Ga₄SnO₈ (gallium tin oxide) (No. 12) by r2SCAN's bands fitted to HSE06's (with spin-orbit coupling) → HSE06+SOC band gap of the bands used 4.04 eV
BaAu10Pb (I41/amd) by r²SCAN → K0 99 GPa
NiAs₂O₄ (110) surface (No. 135) by r²SCAN → surface energy per unit area 0.36 J/m^2
CdS2O3·2H2O (P21/c) by r2SCAN+D4 → theoretical smallest direct gap 3.99 eV
Cd₃PI₃ (No. 6) by r2SCANh → high-frequency relative permittivity 4.87, lowest zone-center optical phonon frequency 24 cm-1, maximum zone-center phonon frequency with LO-TO splitting 354 cm-1
Cu2InAlTe4 (I-4) by r2SCAN+rVV10 → orientationally averaged coefficient of linear thermal expansion αL at 300 K from fully quasiharmonic r²SCAN calculations 9.1 ×10⁻⁶ K⁻¹, proportion of the positive part of the thermal expansion coefficient α at 300 K cancelled by phonons with Grüneisen parameter γ < 0, from the r2SCAN functional 14 %
intermetallic CaZr₂Pd₉ (No. 123) by r²SCAN → mass per unit volume 9.98 g/cm3, energy relative to the most stable decomposition products -9 meV/atom, cohesive energy 4.96 eV atom⁻¹, N(EF) 0.26 per eV per atom
Cu₃Co₃Te₂O₁₂ (No. 199) by r2SCAN+U → max. atomic moment 2.59 μ_B, μ_0M_s 0.16 T, energy of the lowest non-ferromagnetic order relative to the ferromagnetic state -9 meV per magnetic atom
K₃V₅O₁₄ (potassium vanadium oxide) (No. 157) by r2SCANh → theoretical smallest direct gap 3.35 eV, mass per unit volume 3.04 g/cm3, energy relative to the most stable decomposition products -12 meV/atom
half-Heusler NbRuSb (No. 216) by r2SCAN with independent particles and HSE06's gap, where absorption reaches 1 per μm (remark: by direct transitions alone, 1.32 eV above the indirect gap) → optical absorption edge taken at α = 1 μm⁻¹ 2.32 eV
La3AlO6 (Cmc21) by r2SCANh → atomic volume 15.5 Å3/atom
V₅Ge₂B (210) surface (No. 140) by r²SCAN → surface energy per unit area 2.47 J/m^2
GaAlSb₂ (gallium aluminum antimonide) (No. 160) by AMSET without the carriers' screening of phonons (r2SCAN's bands fitted to HSE06's, with spin-orbit coupling) → μp at 600 K from AMSET 268 cm² V⁻¹ s⁻¹, maximum p-type power factor at 600 K from AMSET 43.0 μW/(cm K²), AMSET-predicted Seebeck coefficient α at nh = 10¹⁹ cm⁻³ and T = 600 K 327 μV K⁻¹, maximum p-type thermoelectric figure of merit at 600 K (assumed κL) 1.31, hole drift mobility along the second-best axis at T = 600 K from AMSET 278 cm² V⁻¹ s⁻¹, Fröhlich scattering rate for holes in the pristine material at 600 K 14.6 per ps
BaRh₅As₃ (barium rhodium arsenide) (No. 63) by r²SCAN → theoretical band-gap energy 0.00 eV
Ag₂HgSnTe₂Se₂ (100) surface (No. 5) by r2SCAN+rVV10 → surface energy per unit area 0.30 J/m^2
Ga₇BN₈ (No. 8) by r²SCAN → heat of formation -0.61 eV atom⁻¹
Gd₃CuO₆ (gadolinium copper oxide) (No. 2), temperature: 300 by r2SCAN+U → four-phonon scattering fraction for heat-carrying modes at 300 K from the Boltzmann transport equation with r2SCAN+U 13.1 %, Λ50 (r2SCAN+U phonon BTE, 300 K) 21.3 nm
intermetallic Mg₂IrAl (110) surface (No. 216) by r²SCAN → work function φ 3.98 eV
MgMnF₆ (magnesium manganese fluoride) (No. 148) by r2SCAN+rVV10 (remark: the magnetic order is undecided) → max. atomic moment 2.42 μ_B, μ_0M_s 0.39 T, energy of the lowest non-ferromagnetic order relative to the ferromagnetic state 0.0 meV per magnetic atom
wurtzite MgTe by HSE06+D3 → theoretical smallest direct gap 3.57 eV, mass per unit volume 3.94 g/cm3, energy relative to the most stable decomposition products 68 meV/atom; vs observed: band gap 3.49 eV (β, wurtzite, direct), density 3.85 g/cm³ (wurtzite)
La₄O₄Se₃ (No. 38) by r²SCAN → r2SCAN Boltzmann-transport lattice thermal conductivity κl along the best-conducting direction at 300 K 5.78 W/m·K
intermetallic Ru₄Rh₅ (No. 166), spin-orbit: if heavy by r2SCAN with the coupling to phonons → linear specific heat coefficient γel (r2SCAN, incl. any SOC correction) 31.84 mJ/(mol K²)
Gd₄AsSe₃ (No. 139) by r2SCAN, with independent particles → k_film(365 nm) 0.83, film refractive index at 365 nm 2.45
Cu8As (I4/mmm) by r2SCAN+rVV10 → spectral width of the hyperbolic region 0.00 eV, CIELAB chroma 6, CIELAB L* 83, a* (+ red, − green) 5, b* 3, smallest principal value of ħω_p 6.18 eV
intermetallic SrCoGa₄ (No. 51) by PBEsol → mass per unit volume 6.57 g/cm3, energy relative to the most stable decomposition products 19 meV/atom, N(EF) 0.34 per eV per atom
La₂YSb₂ (lanthanum yttrium antimonide) (No. 127) by r²SCAN → max. atomic moment 0.13 μ_B, μ_0M_s 0.06 T, absolute spin polarisation at the Fermi level 58 %, energy of the lowest non-ferromagnetic order relative to the ferromagnetic state 6 meV per magnetic atom
V₂RhC (vanadium rhodium carbide) (No. 194) by r²SCAN → phonon-limited resistivity at 300 K along the most conductive direction (r2SCAN, with any spin-orbit correction) 20.57 μΩ cm
Bi₃Se₂S (No. 164) by r2SCAN+rVV10 → atomic volume 29.3 Å3/atom
NaCuHfSe3 (Pnma), (101) surface by r²SCAN → surface energy per unit area 0.40 J/m^2
NiNb₃Se₆ (nickel niobium selenide) (No. 182) by r²SCAN → atomic volume 19.9 Å3/atom
intermetallic Mg₁₅Cd (No. 187) by phonons alone in r2SCAN, at 300 K → electron mean free path λ at 300 K (r2SCAN, with any SOC correction) 20.7 nm, phonon contribution to the electrical resistivity at 300 K at the r2SCAN level, with any spin-orbit coupling (SOC) correction included 6.44 μΩ cm
Sm₂V₂O₇ (samarium vanadium oxide) (No. 227) by r2SCAN+U → heat of formation -3.15 eV atom⁻¹